{"formula": "AgAuZnSiS4", "sg": "I-4, #82", "xc": "DFT-r2SCAN", "average volume per atom [Å³ per atom]": 20.5}